At the DFT (r2SCAN) level, ScPdAl3 in Pnma, No. 62 shows a mean Bader effective charge QB of Sc of 1.47 e, a mean Bader effective charge QB of Pd of -3.81 e and a mean Bader effective charge QB of Al of 0.78 e.